## amorphous InGaZnO<sub>4</sub> with a low mass density of 5.53 g cm⁻³, O atom (neighbours Ga at 1.81 Å (which has 4 O), Ga at 1.83 Å (4 O); 2.63 Å from the defect) at an O vacancy holding one H (charge +1; as H on metal; the missing O was bonded to 1 In, 2 Ga and 1 Zn; nearest metals Ga at 1.7 Å, In at 2.5 Å, Ga at 2.6 Å, Zn at 2.7 Å and Ga at 3.4 Å)
HSE06 on r2SCAN geometries results
remark: such values missed their lab check; a learned potential made the glass; the sign means little, as η is near 1
nuclear quadrupole coupling constant C_Q of ¹⁷O: 5.28 MHz
asymmetry parameter η of the electric field gradient tensor: 1